First-principles data

SrNi5 (P6/mmm) by DFT (PBEsol) => electronic density of states near the Fermi level (within about 0.2 eV) 1.241 states/eV per atom, spin polarization near the Fermi level -49.23 %, maximum local spin moment 0.504 Bohr magnetons
SnGe6Si (Cm), +3% biaxial strain in the (001) plane by LAK => electronic density of states near the Fermi level (within about 0.2 eV) 0.014 states/eV per atom
ordered W<sub>0.5</sub>Mo<sub>0.5</sub>N (P-3m1), under uniaxial strain of +0.5% in the [0001] direction by DFT (PBE) => electronic density of states near the Fermi level (within about 0.2 eV) 0.455 states/eV per atom, mean magnitude of the group velocity on the Fermi surface 7.214 10⁵ m/s, E(ε) − E(0) 0.483 meV atom⁻¹, stress along the uniaxial loading direction (positive for tension) 3.315 GPa
fcc Cu, under biaxial strain of +1% in the (001) plane by revPBE (remark: doubtful: the differences between the cells may be largely numerical noise or rounding) => electronic density of states near the Fermi level (within about 0.2 eV) 0.295 states/eV per atom